Computed values

[PET-MAD-S 1.6+D3(BJ) (machine-learned potential)] beta-AlGaO3, (100) face, 5.2 Å film: γ_surf = 1.09 J/m2
[PET-OMat-S (machine-learned potential)] MnP-type CrP (Pnma), (001) surface, 11.8 Å film: γ_surf = 2.07 J/m2
[LDA] WMo2 (Cmcm), (001) face, 8.9 Å film (remark: doubtful: it includes the strain energy of another functional's geometry): γ_surf = 3.54 J/m2
[PET-OMat-S (machine-learned potential)] AgAl3 (C2/m), (100) face, 4.8 Å film: γ_surf = 0.63 J/m2
[PBE] Li2AgAl (F-43m), (110) face, 4.4 Å film (remark: doubtful: it includes the strain energy of another functional's geometry): γ_surf = 0.85 J/m2
[PET-MAD-S 1.6 (machine-learned potential)] Na2ThF6 (P-62m), (10-10) face, 20.7 Å film: γ_surf = 0.36 J/m2
[LDA] 2H-GaAs, (11-20) face, 8.0 Å film (remark: doubtful: it includes the strain energy of another functional's geometry): γ_surf = 0.70 J/m2 [measured: GaAs (zinc-blende, F-43m): surface energy = 0.86 J/m² ((110) face)]
[EAM (force field)] Ni (Fm-3m), (001) surface, 14.1 Å film: γ_surf = 1.87 J/m2 [measured: Ni (Fm-3m): mean surface energy = 2.28 J/m²]
[WC] InGaS2 (Pmn2_1), (100) face, 7.5 Å film (remark: doubtful: it includes the strain energy of another functional's geometry): γ_surf = 0.60 J/m2
[LDA] Li2GaPTe (P4/mmm), (110) surface, 5.0 Å film (remark: doubtful: it includes the strain energy of another functional's geometry): γ_surf = 0.46 J/m2
[PET-MAD-S 1.6 (machine-learned potential)] WTi3C4 (R-3m), (11-20) face, 6.1 Å film: γ_surf = 3.46 J/m2
[PBE] KAgBr2 (P-3m1), (10-10) face, 14.7 Å film (remark: doubtful: it includes the strain energy of another functional's geometry): γ_surf = 0.08 J/m2